Crystal	Method	Remark	n-SBH [eV]	p-SBH [eV]
Ta(100)/Ba2ZrS4(001) Schottky contact	r2SCAN+rVV10 with HSE06 band edges	this method failed a lab check: a barrier's change between two metals on one substrate	-1.09	2.46